crystal  functional  result
tetragonal ZnGeAs$_2$(100)/cubic Si(100), coincidence cell 2  r2SCAN+rVV10  shortest distance across 2.37 Å
hexagonal Ru(10$\bar{1}$1)/tetragonal Ba$_2$OTe(001)  r2SCAN+rVV10  shortest distance across 2.70 Å; interface dipole 2.93 eV